DFT results

| formula | symmetry | method | magnetic moment per atom [μB per atom] |
|---|---|---|---|
| tetragonal ScRuSbO$_{6}$ | P4$_{2}$nm | r2SCAN | 0.00 |